First-principles data

* clean (-111) face of ZrO₂ in the monoclinic phase, surface Zr atom (bonded to 5 O, and to O of the adsorbate; 1.1 Å below the adsorbate-free surface's top heavy atom) beside intact adsorbed CF3COOH, surface coverage 0.75 nm⁻²: r2SCAN on r2SCAN+rVV10 geometries (remark: at best metastable, as a reacted form is lower; a bond of the surface opens) Bader charge of Zr (ground state) 2.64 e, Bader charge of Zr (with the core hole, counting its charge) 2.69 e
* TiN(111)/orthorhombic Hf₀.₅Zr₀.₅O₂/TiN(111) stack with 5.6 additional O atoms per nm², Zr atom (bonded to 7 O at 2.00 to 2.53 Å and 1 N at 2.39 Å; bonded to the added N; 2.8 Å into the orthorhombic Hf0.5Zr0.5O2 from the electrode's outer plane that the polarization points away from) at interstitial N (1.4 Å outside the electrode's outer plane that the polarization points away from) in a stack: r²SCAN (remark: one small model of the interface; the oxide has a head-to-head domain wall; includes a wider rearrangement of the stack; atoms move off their sites) Bader charge of Zr (ground state) 2.60 e, gain of electrons on the atom with a core hole (in the bands within about 1 eV of the Fermi level) 0.77
* zirconium interstitial in amorphous Ta₃₉Al₁₄N₄₇, atom relaxed after insertion at the largest voids, unweighted mean over sites: r²SCAN (remark: a learned potential made the glass) Bader charge of Zr (at the easiest hop's saddle) 1.98 e, Bader volume of Zr (at the easiest hop's saddle) 12.2 Å³, magnetic moment of Zr (at the easiest hop's saddle) 0 μB, distance from Zr to its nearest atom (at the easiest hop's saddle) 2.10 Å
* cubic yttrium sesquioxide, defect pair of Al incorporated on the Y sublattice and Zr incorporated on the Y sublattice (AlY–ZrY), charge +1, on the Y site with 6 O at 2.28 Å and the Y site with 6 O at 2.25 to 2.33 Å, atom: Zr with 6 O at 2.02 to 2.21 Å, part of the defect: r²SCAN Bader charge of Zr (ground state) 2.62 e
* ordered Hf₀.₅Zr₀.₅O₂ (Pc, #7), defect pair of C incorporated on the O sublattice and La incorporated on the Hf sublattice (CO–LaHf), polar o-phase, (001) planes stacked Hf/Zr/Hf/Zr, q = -1, O site with 2 × d(Hf–O) of 2.12–2.24 Å and 2 × d(Zr–O) of 2.15–2.26 Å: r²SCAN Bader charge of Zr (one atom 2.8 Å from the defect's centre) 2.56 e, Bader charge of O (one atom 3.0 Å from the defect's centre) -1.35 e, Bader charge of O (one atom 3.1 Å from the defect's centre) -1.32 e, Bader charge of O (mean over 2 atoms 3.2 Å from the defect's centre) -1.32 e, Bader charge of O (one atom 3.3 Å from the defect's centre) -1.33 e, Bader charge of O (one atom 3.7 Å from the defect's centre) -1.31 e
* gold (Fm-3m, #225), Zr_Au at the (111) CTB: r2SCAN (VASP) Bader charge of Zr (on the site nearest the fault plane) 1.9 e, shortest Zr-Au distance (on the site nearest the fault plane) 2.906 Å, displacement of Zr off its site (on the site nearest the fault plane) 0.00 Å, Bader charge of Zr (far from the fault) 1.9 e, shortest Zr-Au distance (far from the fault) 2.905 Å, displacement of Zr off its site (far from the fault) 0.00 Å
* OH-covered 4H-SiC (0001) face (one OH per topmost silicon atom), Zr atom (bonded to 4 N, and to O of the surface) of intact adsorbed Zr(NMe2)4, surface coverage 1.02 nm⁻²: r2SCAN on r2SCAN+rVV10 geometries (remark: an idealized termination; at best metastable, as a reacted form is lower) Bader charge of Zr (ground state) 2.37 e, Bader charge of Zr (with the core hole, counting its charge) 2.27 e, adsorbate's gain of Bader electrons with the core hole (which overstates the charge transfer) 0.14
* orthorhombic Hf₀.₅Zr₀.₅O₂ MIM structure with W(001) electrodes, Zr atom (bonded to 4 O at 1.99 to 2.34 Å and 1 N at 2.11 Å; bonded to the added N; 2.3 Å into the orthorhombic Hf0.5Zr0.5O2 from the electrode's outer plane that the polarization points away from) at N on O's site (1.8 Å into the orthorhombic Hf0.5Zr0.5O2 from the electrode's outer plane that the polarization points away from) in a stack: r²SCAN (remark: one small model of the interface) Bader charge of Zr (ground state) 2.47 e, gain of electrons on the atom with a core hole (in the bands within about 1 eV of the Fermi level) 0.77
* (0001)-oriented hexagonal La₂O₃ with a hydroxylated surface carrying 10.0 OH sites per nm², Zr atom (in C4H12N2Zr; bonded to 2 N, and to 3 O of the surface) of the adsorbed product of the step O-H* + O-Zr(NMe2)3* → (O)2Zr(NMe2)2* + HNMe2 (earlier: Zr(NMe2)4 binds at O-H and loses NMe2 as HNMe2), surface coverage 0.83 nm⁻²: r2SCAN on r2SCAN+rVV10 geometries (remark: one of several forms of this termination; the surface is metastable, as it has a lower form; the product may have lower forms; a little less sure, as it converged slowly) Bader charge of Zr (with the core hole, counting its charge) 2.46 e, adsorbate's gain of Bader electrons with the core hole (which overstates the charge transfer) 0.53
* (10-10)-oriented AlN whose outermost Al atoms each carry one NH₂ and whose outermost N atoms each carry one H, Zr atom (bonded to 4 Cl, and to 2 N of the surface) of intact adsorbed ZrCl4, surface coverage 1.08 nm⁻²: r2SCAN on r2SCAN+rVV10 geometries Bader charge of Zr (ground state) 2.44 e, Bader charge of Zr (with the core hole, counting its charge) 2.36 e, adsorbate's gain of Bader electrons with the core hole (which overstates the charge transfer) 0.32
* zirconium interstitial in amorphous Ti₃₈B₂₅N₃₇, atom relaxed after insertion at the largest voids, unweighted mean over sites: r²SCAN (remark: a learned potential made the glass) Bader charge of Zr (at rest) 1.92 e, Bader volume of Zr (at rest) 12.4 Å³, magnetic moment of Zr (at rest) 0 μB, distance from Zr to its nearest atom (at rest) 2.15 Å
* TaSi2 (P6222), Zr migration by the vacancy mechanism, on Ta's site, paired with a vacancy of Ta: r²SCAN Bader charge of Zr (at the transition state) 1.32 e, magnetic moment of Zr (at the transition state) 0 μB, relaxation volume (at the transition state) 9.7 Å³, shortest Zr-Si distance (at the transition state) 2.63 Å, shortest Zr-Ta distance (at the transition state) 3.21 Å